Computed values

HSEsol gives Na3AuSe2 (space group R-3c) a calculated least direct gap of 3.50 eV, a density of 4.60 g/cm³ and an energy above competing phases of -28 meV/atom.
r²SCAN predicts that K2PtIrTe4 (space group P-3m1, #164) has a bulk modulus of 46 GPa.
r²SCAN predicts that NiBe3 (space group Fm-3m, #225) has a bulk modulus of 160 GPa.
r2SCAN+rVV10 gives RbZnGa2As3 (space group Immm, #71) a volume of 26.2 Å³ per atom.
HSE predicts that CdNiF5 (space group C2/c, #15) has a narrowing of the HSE06 gap on aligning the spins of 0.80 eV and a HSE06 gap with parallel spins of 2.11 eV.
DD-r2SCANH predicts that Na2LiPO4 (space group Pna21, #33) has an excess of the least direct gap over the band gap by DD-r2SCANH of 0.00 eV.
r²SCAN predicts that Ti2V2O9 (space group R-3m, #166) has a density of 2.23 g/cm³ and a cohesive energy of 6.23 eV/atom.
GGA-PBE gives Lu2Ni3Si5 (space group Ibam, #72) a density of 7.53 g/cm³, an energy above competing phases of -8 meV/atom, a cohesive energy of 5.28 eV/atom and a states at Fermi level of 0.26 per eV per atom.